Calculated properties

compound; symmetry; theory; remark; formation enthalpy [eV/atom]
rhombohedral IrB4; R-3m; TM; -; 0.07
trigonal B4N2PAs; P3m1; PET-OMat-S (machine-learned potential); -; -0.11
Cd6Si2N; Fm-3m; PET-OMAD-S (machine-learned potential); -; 0.41
trigonal Ti2SnS3Se3; P3m1; HSE06+D3(BJ); doubtful: it includes the strain energy of another functional's geometry; -1.08